We ran r²SCAN ΔSCF on an In atom (neighbours O at 2.03, 2.10, 2.19 and 2.31 Å; H at 1.85 Å; nearest metal Ga at 3.16 Å; 1.85 Å from the defect) at an O vacancy holding one H (charge +1; as H on metal; the missing O was bonded to 4 In; nearest metals In at 2.0 Å, In at 2.3 Å, In at 2.6 Å, In at 2.7 Å and Ga at 3.4 Å) in amorphous InGaZnO_x (In/Ga/Zn molar ratio 10/1/1) (remark: not checked against measurements; a learned potential made the glass; without the cell's charged background, about 0.2 eV higher per unit of positive charge) and found that its In 3d core-level binding energy shift relative to the In average in the defect-free film is 0.22 eV.
When an In atom (with a share of the trapped electrons; neighbours O at 2.17, 2.18, 2.32, 2.37 and 2.44 Å; nearest metal Zn at 2.65 Å; 1.87 Å from the defect) at an O vacancy (charge 0; the missing O was bonded to 2 In, 1 Ga and 1 Zn; nearest metals Zn at 1.5 Å, In at 1.9 Å, Ga at 2.1 Å, In at 3.0 Å and Ga at 3.6 Å) in a-InGaZnO4 (cooling rate 3 K/ps) is calculated with LAK ΔSCF on r²SCAN geometries (remark: not checked against measurements; a learned potential made the glass; includes a lasting rearrangement of the glass), the In 3d core-level binding energy shift relative to the In average in the defect-free film is -0.81 eV.
We ran r²SCAN ΔSCF on HSE06 geometries on an In atom (bonded to 6 O at 2.16 to 2.36 Å; 7.0 Å into the amorphous In2O3 from the interface) in a stack of amorphous HfO2 on amorphous In2O3 (remark: atoms' shifts narrowly missed their lab check; one small model of the interface) and found that its In 3d BE shift (reference: mean peak position inside the amorphous In2O3 film) is 0.21 eV.
When an In atom (with a share of the trapped electrons; neighbours O at 2.09, 2.10, 2.17 and 2.62 Å; nearest metal In at 2.73 Å; 3.89 Å from the defect) at an O vacancy holding one H (charge -1; as H on metal; the missing O was bonded to 1 Ga and 3 Zn; nearest metals Zn at 1.7 Å, Zn at 1.8 Å, Zn at 2.3 Å, Ga at 2.8 Å and In at 3.5 Å) in amorphous InGaZnO_x (In/Ga/Zn molar ratio 1/2/1) is calculated with r²SCAN ΔSCF (remark: not checked against measurements; a learned potential made the glass; metals trap two of the electrons, and in HSE06 such forms are almost never as stable as charge +1; without the cell's charged background, about 0.2 eV higher per unit of positive charge), the In 3d core-level binding energy shift relative to the In average in the defect-free film is -0.43 eV.
When an In atom (with a share of the trapped electrons; neighbours O at 2.09, 2.10, 2.13 and 2.37 Å; nearest metal In at 2.98 Å; 3.73 Å from the defect) at interstitial H (charge -1; as a hydroxyl; nearest metals In at 2.6 Å, In at 2.8 Å, In at 2.8 Å, In at 2.9 Å and Ga at 3.0 Å) in amorphous oxide of In and Ga in the atomic ratio 3:1 is calculated with r²SCAN ΔSCF (remark: not checked against measurements; a learned potential made the glass; the structure isn't a minimum in HSE06; it may ionize in a larger cell; metals trap two of the electrons, and in HSE06 such forms are almost never as stable as charge +1; includes a lasting rearrangement of the glass; without the cell's charged background, about 0.2 eV higher per unit of positive charge), the In 3d core-level binding energy shift relative to the In average in the defect-free film is -0.15 eV.
We ran LAK ΔSCF on r²SCAN geometries on an In atom (neighbours O at 2.10, 2.20, 2.23, 2.24 and 2.25 Å; H at 1.96 Å; nearest metal Zn at 3.08 Å; 1.96 Å from the defect) at an O vacancy holding one H (charge -1; as H on metal; the missing O was bonded to 3 In; nearest metals In at 1.5 Å, In at 2.2 Å, Ga at 2.5 Å, In at 2.7 Å and In at 3.5 Å) in amorphous InGaZnO_x (In/Ga/Zn molar ratio 3/1/2) (remark: not checked against measurements; a learned potential made the glass; it may ionize in a larger cell; metals trap two of the electrons, and in HSE06 such forms are almost never as stable as charge +1; includes a lasting rearrangement of the glass; without the cell's charged background, about 0.2 eV higher per unit of positive charge) and found that its In 3d core-level binding energy shift relative to the In average in the defect-free film is -0.07 eV.
We ran HSE06 ΔSCF on r²SCAN geometries on an In atom (with a share of the trapped electrons; neighbours O at 2.12, 2.24, 2.30, 2.47 and 2.52 Å; nearest metal In at 3.07 Å; 2.64 Å from the defect) at interstitial H (charge -1; as a hydroxyl; nearest metals In at 2.3 Å, Zn at 2.5 Å, In at 2.6 Å, Zn at 2.8 Å and In at 2.9 Å) in amorphous InGaZnO_x (In/Ga/Zn molar ratio 4/2/3) (remark: not checked against measurements; a learned potential made the glass; metals trap two of the electrons, and in HSE06 such forms are almost never as stable as charge +1; includes a lasting rearrangement of the glass; without the cell's charged background, about 0.2 eV higher per unit of positive charge) and found that its In 3d core-level binding energy shift relative to the In average in the defect-free film is -0.27 eV.
When an In atom (bonded to 5 O at 2.06 to 2.25 Å; 2.7 Å from the defect's centre; 0.3 Å into the amorphous InGaZnO4 from the interface) at an O vacancy with added H (charge +3; 0.4 Å into the amorphous InGaZnO4 from the interface) in a stack of model 2 of the amorphous SiO2/amorphous InGaZnO4 heterostructure is calculated with r²SCAN ΔSCF on HSE06 geometries (remark: atoms' shifts narrowly missed their lab check; one small model of the interface; includes a wider rearrangement of the stack; atoms move off their sites; the passivant doesn't stay bonded at the defect; a final state kept from drawing electrons into an empty level), the indium 3d binding energy minus its average over the interior of the amorphous InGaZnO4 lacking the defect is 1.55 eV.
When an In atom (with a share of the trapped electrons; neighbours O at 2.15, 2.18 and 2.18 Å; nearest metal In at 3.07 Å; 2.86 Å from the defect) at interstitial H (charge -1; as a hydroxyl; nearest metals Zn at 2.4 Å, Zn at 2.5 Å, In at 2.5 Å, Zn at 2.5 Å and In at 2.9 Å) in amorphous In-Ga-Zn oxide (In:Ga:Zn = 5:1:6) is calculated with r²SCAN ΔSCF (remark: not checked against measurements; a learned potential made the glass; metals trap two of the electrons, and in HSE06 such forms are almost never as stable as charge +1; includes a lasting rearrangement of the glass; without the cell's charged background, about 0.2 eV higher per unit of positive charge), the In 3d core-level binding energy shift relative to the In average in the defect-free film is -0.43 eV.
When an In atom (neighbours O at 2.02, 2.05, 2.09 and 2.13 Å; nearest metal In at 3.22 Å; 2.42 Å from the defect) at an O vacancy (charge +2; the missing O was bonded to 3 In; nearest metals In at 2.2 Å, In at 2.4 Å, In at 2.6 Å, In at 3.2 Å and Zn at 3.3 Å) in amorphous oxide of In and Zn in the atomic ratio 2:1 is calculated with LAK ΔSCF on r²SCAN geometries (remark: not checked against measurements; a learned potential made the glass; without the cell's charged background, about 0.2 eV higher per unit of positive charge), the In 3d core-level binding energy shift relative to the In average in the defect-free film is 0.39 eV.
When the metal atom (of those within 4 Å) whose 1s level changes most at an O vacancy (charge +2) in amorphous InGaZnO_x (In/Ga/Zn molar ratio 4/1/1) is calculated with r²SCAN ΔSCF (remark: not checked against measurements; a learned potential made the glass; without the cell's charged background, about 0.2 eV higher per unit of positive charge; most sites include a lasting rearrangement of the glass), the average In 3d binding energy shift for 13 sites occupied by In, with respect to the In average in the defect-free film is 0.32 eV, the minimum In 3d core-level binding-energy shift over 13 In sites (relative to the In mean in the defect-free film) is -0.64 eV and the highest In 3d core-level shift among 13 In sites, relative to the mean In 3d binding energy of the defect-free film is 0.81 eV.
When a metal with a share of the trapped electrons at an O vacancy (charge 0) in amorphous In-Zn oxide (In:Zn = 5:1) is calculated with HSE06 ΔSCF on r²SCAN geometries (remark: not checked against measurements; a learned potential made the glass; most sites may ionize in a larger cell; some sites aren't minima in HSE06; some sites include a lasting rearrangement of the glass), the average In 3d binding energy shift for 10 sites occupied by In, with respect to the In average in the defect-free film is -0.41 eV, the minimum In 3d core-level binding-energy shift over 10 In sites (relative to the In mean in the defect-free film) is -0.82 eV, the highest In 3d core-level shift among 10 In sites, relative to the mean In 3d binding energy of the defect-free film is 0.36 eV, the 1σ width of the In 3d core-level shift (CLS) distribution for the 10 sites where that species is In is 0.36 eV, the site-averaged In 3d CLS in 3-fold oxygen coordination (3 sites, site BE minus mean In BE in the defect-free film) is -0.36 eV and the site-averaged In 3d CLS in 4-fold oxygen coordination (3 sites, site BE minus mean In BE in the defect-free film) is -0.32 eV.